{"compound": "monoclinic Cr1 N3 Nb1 W1", "space_group": "Cm, #8", "system": "Fe_Cr, 1 in every 4 substituted", "method": "DFT-PBEsol", "substitution energy [eV]": 0.68}
{"compound": "monoclinic Cu1 Sr1 Zn3", "space_group": "C2/c, #15", "system": "Na_Sr, 1 in every 6 substituted", "method": "DFT-PBEsol", "substitution energy [eV]": 1.29}
{"compound": "alpha-Cr", "system": "Mn_Cr, 1 in every 32 substituted", "method": "SevenNet-l3i5 (machine-learned potential)", "substitution energy [eV]": -0.17}
{"compound": "Ca2Zn3Ga4Si", "space_group": "C222", "system": "Li substituting for Ga (site 2 of 3), 1 in 12", "method": "r²SCAN+SOC", "remark": "doubtful: it includes the strain energy of another functional's geometry", "substitution energy [eV]": 0.22}
{"compound": "monoclinic In1 La3 Mg2", "space_group": "C2/m, #12", "system": "Tl_In, 1 in every 4 substituted", "method": "DFT-PBEsol", "substitution energy [eV]": 0.16}
{"compound": "La2CuO4", "space_group": "Cmce", "system": "Sr substituting for La, 1 in 8", "method": "DFT-PBEsol", "substitution energy [eV]": 1.95}
{"compound": "cubic Cu1 Pt1 Ta1 Zn1", "space_group": "F-43m, #216", "system": "Ni_Pt, 1 in every 8 substituted", "method": "r²SCAN+rVV10", "substitution energy [eV]": 0.96}
{"compound": "orthorhombic Mo1 Ni2 Si3", "space_group": "Pmc2₁, #26", "system": "Fe_Mo, 1 in every 4 substituted", "method": "vdW-DF2", "substitution energy [eV]": 0.64}
{"compound": "rhombohedral Ba1 La1 Te2", "space_group": "R3m, #160", "system": "Eu_Ba, 1 in every 7 substituted", "method": "MACE-MPA-0 (machine-learned potential)", "substitution energy [eV]": 0.34}
{"compound": "orthorhombic Ba2SiO4", "space_group": "Pnma", "system": "Sb substituting for Si, 1 in 4", "method": "DFT-PBEsol", "substitution energy [eV]": 6.74}
{"compound": "C15 TaV₂", "space_group": "Fd-3m, #227", "system": "Sc_V, 1 in every 16 substituted", "method": "BEEF-vdW", "remark": "doubtful: it includes the strain energy of another functional's geometry", "substitution energy [eV]": 2.05}
{"compound": "trigonal Co3 Si2", "space_group": "P-3m1, #164", "system": "Sb_Si, 1 in every 12 substituted", "method": "DFT-PBEsol", "substitution energy [eV]": 2.40}
{"compound": "tetragonal Ba1 Ge2 Pt1 Sn1", "space_group": "I4mm, #107", "system": "Ag_Pt, 1 in every 5 substituted", "method": "vdW-DF3-opt2", "remark": "doubtful: it includes the strain energy of another functional's geometry", "substitution energy [eV]": 1.32}
{"compound": "orthorhombic Cu1 Ir1 Ni1 S4", "space_group": "Imma, #74", "system": "Nb_Ir, 1 in every 4 substituted", "method": "vdW-DF-C09", "remark": "doubtful: it includes the strain energy of another functional's geometry", "substitution energy [eV]": -2.07}
{"compound": "Au", "space_group": "Fm-3m", "system": "Na substituting for Au, 1 in 27", "method": "DFT (r2SCAN)", "substitution energy [eV]": -0.88}
{"compound": "cubic Al1 Pt3", "space_group": "Pm-3m, #221", "system": "Mn_Pt, 1 in every 24 substituted", "method": "optPBE-vdW", "remark": "doubtful: it includes the strain energy of another functional's geometry", "substitution energy [eV]": -0.35}